Calculated properties

Crystal & Space group & Method & Result & expt. \\
\hline
Co21Ge2B6 & Fm-3m & r2SCAN & average linear coefficient of thermal expansion (CTE) at 1000 K 14.6 ×10⁻⁶ K⁻¹; average linear coefficient of thermal expansion (CTE) at 1300 K 14.9 ×10⁻⁶ K⁻¹ & - \\
InGd3O6 & R-3 & r2SCAN & average linear coefficient of thermal expansion (CTE) at 100 K 2.3 ×10⁻⁶ K⁻¹; average linear coefficient of thermal expansion (CTE) at 200 K 5.1 ×10⁻⁶ K⁻¹; average linear coefficient of thermal expansion (CTE) at 300 K 6.4 ×10⁻⁶ K⁻¹; average linear coefficient of thermal expansion (CTE) at 400 K 7.0 ×10⁻⁶ K⁻¹; average linear coefficient of thermal expansion (CTE) at 500 K 7.4 ×10⁻⁶ K⁻¹; average linear coefficient of thermal expansion (CTE) at 700 K 7.7 ×10⁻⁶ K⁻¹ & - \\
Fe5B3 & I4/mcm & r2SCAN & average linear coefficient of thermal expansion (CTE) at 1000 K 9.2 ×10⁻⁶ K⁻¹; average linear coefficient of thermal expansion (CTE) at 1300 K 9.2 ×10⁻⁶ K⁻¹ & - \\
Y2CdGe2 & P4/mbm & r2SCAN & average linear coefficient of thermal expansion (CTE) at 1000 K 14.1 ×10⁻⁶ K⁻¹ & - \\
distorted infinite-layer FeCaO2 & - & r²SCAN+U & average linear coefficient of thermal expansion (CTE) at 1000 K 10.3 ×10⁻⁶ K⁻¹; average linear coefficient of thermal expansion (CTE) at 1300 K 10.4 ×10⁻⁶ K⁻¹ & - \\
hexagonal ZnTe & P63mc & r²SCAN+rVV10 & average linear coefficient of thermal expansion (CTE) at 100 K 4.9 ×10⁻⁶ K⁻¹; average linear coefficient of thermal expansion (CTE) at 200 K 7.5 ×10⁻⁶ K⁻¹; average linear coefficient of thermal expansion (CTE) at 300 K 8.2 ×10⁻⁶ K⁻¹; average linear coefficient of thermal expansion (CTE) at 400 K 8.4 ×10⁻⁶ K⁻¹; average linear coefficient of thermal expansion (CTE) at 500 K 8.5 ×10⁻⁶ K⁻¹; average linear coefficient of thermal expansion (CTE) at 700 K 8.6 ×10⁻⁶ K⁻¹ & ZnTe (F-43m): linear thermal expansion coefficient 8.2 10⁻⁶/K (300 K) \\
L12 AlCu3 & - & r2SCAN & average linear coefficient of thermal expansion (CTE) at 100 K 9.1 ×10⁻⁶ K⁻¹; average linear coefficient of thermal expansion (CTE) at 200 K 13.4 ×10⁻⁶ K⁻¹; average linear coefficient of thermal expansion (CTE) at 300 K 14.6 ×10⁻⁶ K⁻¹; average linear coefficient of thermal expansion (CTE) at 400 K 15.1 ×10⁻⁶ K⁻¹; average linear coefficient of thermal expansion (CTE) at 500 K 15.4 ×10⁻⁶ K⁻¹; average linear coefficient of thermal expansion (CTE) at 700 K 15.6 ×10⁻⁶ K⁻¹ & - \\
Sc2Se2S & C2/m & r2SCAN & average linear coefficient of thermal expansion (CTE) at 1000 K 13.2 ×10⁻⁶ K⁻¹; average linear coefficient of thermal expansion (CTE) at 1300 K 13.2 ×10⁻⁶ K⁻¹ & - \\
CsCl-type CoZr & - & r2SCAN & average linear coefficient of thermal expansion (CTE) at 1000 K 7.8 ×10⁻⁶ K⁻¹; average linear coefficient of thermal expansion (CTE) at 1300 K 7.8 ×10⁻⁶ K⁻¹ & - \\
rock-salt HfN & - & r2SCAN & average linear coefficient of thermal expansion (CTE) at 100 K 3.5 ×10⁻⁶ K⁻¹; average linear coefficient of thermal expansion (CTE) at 200 K 5.6 ×10⁻⁶ K⁻¹; average linear coefficient of thermal expansion (CTE) at 300 K 6.9 ×10⁻⁶ K⁻¹; average linear coefficient of thermal expansion (CTE) at 400 K 7.5 ×10⁻⁶ K⁻¹; average linear coefficient of thermal expansion (CTE) at 500 K 7.9 ×10⁻⁶ K⁻¹; average linear coefficient of thermal expansion (CTE) at 700 K 8.2 ×10⁻⁶ K⁻¹ & linear thermal expansion coefficient 6.9 10⁻⁶/K (fcc) \\
cubic CoSe2 & Pa-3 & r2SCAN & average linear coefficient of thermal expansion (CTE) at 1000 K 13.4 ×10⁻⁶ K⁻¹; average linear coefficient of thermal expansion (CTE) at 1300 K 13.3 ×10⁻⁶ K⁻¹ & - \\
gamma-GaSe & R3m & r²SCAN+rVV10 & average linear coefficient of thermal expansion (CTE) at 100 K 6.7 ×10⁻⁶ K⁻¹; average linear coefficient of thermal expansion (CTE) at 200 K 9.1 ×10⁻⁶ K⁻¹; average linear coefficient of thermal expansion (CTE) at 300 K 9.8 ×10⁻⁶ K⁻¹; average linear coefficient of thermal expansion (CTE) at 400 K 10.0 ×10⁻⁶ K⁻¹; average linear coefficient of thermal expansion (CTE) at 500 K 10.1 ×10⁻⁶ K⁻¹; average linear coefficient of thermal expansion (CTE) at 700 K 10.2 ×10⁻⁶ K⁻¹ & GaSe (phase not stated): linear thermal expansion coefficient 10.8 10⁻⁶/K (single crystal, 300 K) \\
Ga8As7P & F-43m & r2SCAN & average linear coefficient of thermal expansion (CTE) at 100 K 2.8 ×10⁻⁶ K⁻¹; average linear coefficient of thermal expansion (CTE) at 200 K 5.6 ×10⁻⁶ K⁻¹; average linear coefficient of thermal expansion (CTE) at 300 K 6.4 ×10⁻⁶ K⁻¹; average linear coefficient of thermal expansion (CTE) at 400 K 6.7 ×10⁻⁶ K⁻¹; average linear coefficient of thermal expansion (CTE) at 500 K 6.9 ×10⁻⁶ K⁻¹; average linear coefficient of thermal expansion (CTE) at 700 K 7.1 ×10⁻⁶ K⁻¹ & - \\
FeSi-type CrSi & - & r2SCAN & average linear coefficient of thermal expansion (CTE) at 1000 K 10.5 ×10⁻⁶ K⁻¹; average linear coefficient of thermal expansion (CTE) at 1300 K 10.3 ×10⁻⁶ K⁻¹ & - \\
L12 Pt3Mn & Pm-3m & r2SCAN & average linear coefficient of thermal expansion (CTE) at 1000 K 10.6 ×10⁻⁶ K⁻¹; average linear coefficient of thermal expansion (CTE) at 1300 K 10.8 ×10⁻⁶ K⁻¹ & - \\
MoN & P63/mmc & r2SCAN & average linear coefficient of thermal expansion (CTE) at 200 K 5.9 ×10⁻⁶ K⁻¹; average linear coefficient of thermal expansion (CTE) at 300 K 7.3 ×10⁻⁶ K⁻¹; average linear coefficient of thermal expansion (CTE) at 400 K 8.0 ×10⁻⁶ K⁻¹; average linear coefficient of thermal expansion (CTE) at 500 K 8.3 ×10⁻⁶ K⁻¹; average linear coefficient of thermal expansion (CTE) at 700 K 8.7 ×10⁻⁶ K⁻¹; average linear coefficient of thermal expansion (CTE) at 1000 K 9.0 ×10⁻⁶ K⁻¹ & - \\